Calculated properties

| Compound | Symmetry | Case | Theory | Calculated direct band gap [eV] |
|---|---|---|---|---|
| PbTiO3 | Pm-3m | on the lattice of PbHfO3 | PBE | 1.762 |
| wurtzite GeC | P63mc | started as wurtzite | GFN1-xTB (tight binding) | 2.983 |
| Ti2CO2 | I-4m2 | +3% uniaxial strain along [100] | HSE06 | 1.815 |
| BiScO3 | R3m | - | r²SCAN | 3.846 |
| CsRbZrF6 | P-3m1 | +1.5% uniaxial strain along [1-100] | HSE06@PBE | 9.516 |
| Al4PAs3 | Pmm2 | +3% biaxial strain in the (001) plane, other dimensions held | HSE06@PBE | 2.020 |
| HfSn3S8 | - | freestanding sheet, +2% biaxial strain in its plane | HSE06@PBE | 1.907 |
| GeSi3O8 | C2 | -1% biaxial strain in the (001) plane | HSE06@PBE | 6.567 |